Within MACE-MPA-0 (machine-learned potential), Mg2CdZn5O8 [Cm] (+0.5% biaxial strain in the (001) plane) is found to have an energy relative to the unstrained cell of 0.298 meV/atom and a mean in-plane stress, positive in tension of 0.738 GPa.

TiVO4 [No. 119] (-3% equibiaxial strain in (110)) was studied in MACE-MPA-0 (machine-learned potential), where its energy relative to the unstrained cell equals 13.76 meV/atom and its mean in-plane stress, positive in tension equals -6.448 GPa.

galena (lead(II) sulfide) (-0.5% equibiaxial strain in (001)) was studied in PET-OMat-S (machine-learned potential), where its energy relative to the unstrained cell equals 0.571 meV/atom and its mean in-plane stress, positive in tension equals -0.684 GPa.

Mg2Pt3O8 [No. 166] (+3% equibiaxial strain in (10-10)) was studied in MACE-MPA-0 (machine-learned potential), where its energy relative to the unstrained cell equals 13.65 meV/atom and its mean in-plane stress, positive in tension equals 5.895 GPa.

Within SevenNet-l3i5 (machine-learned potential), In3PAs2 [No. 119] (-1.5% equibiaxial strain in (001)) is found to have an energy relative to the unstrained cell of 3.052 meV/atom and a mean in-plane stress, positive in tension of -1.153 GPa.

A two-dimensional (2D) nanosheet of Sb2Te3 (antimony(III) telluride) (+1.6% uniaxial strain along the shortest lattice vector, other dimensions fixed) was studied in PET-OMat-S (machine-learned potential), where its energy relative to the unstrained cell equals 1.354 meV/atom and its uniaxial stress, positive in tension equals 0.789 N/m.

Within SevenNet-0 (machine-learned potential), β-pyrochlore CsOs2O6 (+1% [001] uniaxial strain) is found to have an energy relative to the unstrained cell of 0.623 meV/atom and a uniaxial stress, positive in tension of 1.315 GPa.

Within CHGNet 0.3.0 (machine-learned potential), Si2GeO6 [No. 21] (+3% equibiaxial strain in (100)) is found to have an energy relative to the unstrained cell of 11.10 meV/atom and a mean in-plane stress, positive in tension of 4.043 GPa.